Computed values

With DFT (r2SCAN), we obtain for MnFe4Pt3Pd4 (Pmmm) (lattice fixed to that of MnFe4Pt3Ni4) a density of states within about 0.4 eV of the Fermi level of 0.608 states/eV per atom, a spin polarisation near the Fermi level of -48.90 %, a shear modulus (Hill average) of 109.9 GPa, a Young's modulus (Hill average) of 295.9 GPa, a largest spin moment on one atom of 3.876 μB and a Poisson's ratio (Hill average) of 0.346.